According to MACE-MPA-0 (machine-learned potential), a neutral Cd vacancy in Ti2CdC in P63/mmc (32-atom cell, from the pure elements) has a formation energy of 1.50 eV.
According to DFT-r2SCAN, Nb substituting for Ge in ilmenite-type ZnGeO3 in R-3 (25% Nb) has a total magnetic moment per cell of 0.951 μB and a maximum local spin moment of 0.492 μB.
According to DFT-r2SCAN, the point defect I_Se in magnesium indium selenide (MgIn₂Se₄) in I4̄, #82 (1 in 20) has a substitution energy E_sub of 1.41 eV.
According to DFT-PBEsol, ZnGeTe in P3m1, #156 has a calculated Eg of 0.00 eV.